- ZnAl2SiO6 (C2/c): r²SCAN Vzz at the Zn nucleus -6.57 ×10²¹ V/m², Zn-site field-gradient asymmetry parameter 0.25, magnitude of CQ(Zn) 19.4 MHz, highest nuclear quadrupole resonance frequency of zinc 5.75 MHz, Vzz at the Al nucleus 2.54 ×10²¹ V/m², Al-site field-gradient asymmetry parameter 0.41
- Y2Pt6Si (C2/m): r²SCAN Vzz at the Y nucleus 2.62 ×10²¹ V/m², Y-site field-gradient asymmetry parameter 0.05, Vzz at the Si nucleus -3.40 ×10²¹ V/m², Si-site field-gradient asymmetry parameter 0.20
- Ti5Ge2Bi (I4/mcm): r²SCAN Vzz at the Ge nucleus 8.16 ×10²¹ V/m², Ge-site field-gradient asymmetry parameter 0.28, magnitude of CQ(Ge) 38.7 MHz, highest nuclear quadrupole resonance frequency of germanium 6.41 MHz, Vzz at the Bi nucleus 14.5 ×10²¹ V/m², Bi-site field-gradient asymmetry parameter 0.00
- Pd3Ag2Au6 (C2/m): r²SCAN Vzz at the Ag nucleus -0.36 ×10²¹ V/m², Ag-site field-gradient asymmetry parameter 0.26